DFT results

Task: estimate the rev-vdW-DF2 result for As1 P12 Sb3 (R3m).
Answer: calculated bandgap 0.00 eV

Task: estimate the HSE result for an aluminum atom occupying a germanium lattice site in Ge1 V7 (Pm-3) (1 of 4 replaced).
Answer: average DOS within approximately ±0.4 eV of the Fermi level 0.715 states/eV per atom

Q: What does GGA-PBEsol give for Ag substituting for In in MgPd3In3 (R-3m) (1 in 12)?
A: The average DOS within approximately ±0.4 eV of the Fermi level is 0.387 states/eV per atom.

Task: estimate the PET-OMAD-S (machine-learned potential) result for a neutral S-on-Se antisite in HfZr2S4Se2 (P-3m1) (36-atom cell, from the pure elements) (remark: doubtful: it includes the strain energy of another functional's geometry).
Answer: ΔE_f -0.35 eV

Q: What does HSE06+D3(BJ) give for a freestanding sheet of Se6 Ti1 V2 (C2/m) (1 ML)?
A: The E_vac − E_F is 5.83 eV.

Task: estimate the r²SCAN+SOC result for an yttrium atom occupying a tin lattice site in kesterite-type CZTSe (1 of 4 replaced) (remark: doubtful: it includes the strain energy of another functional's geometry).
Answer: substitution energy E_sub -2.95 eV

Q: What does r²SCAN+rVV10 give for a neutral hafnium antisite on the scandium site in Hf1 Lu1 O5 Sc1 (Cmc2_1) (32-atom supercell, elemental reference states)?
A: The ΔE_f is 2.55 eV.

Task: estimate the HSE result for Al3 Cu1 Pd2 (P4/mmm).
Answer: average DOS within approximately ±0.2 eV of the Fermi level 0.216 states/eV per atom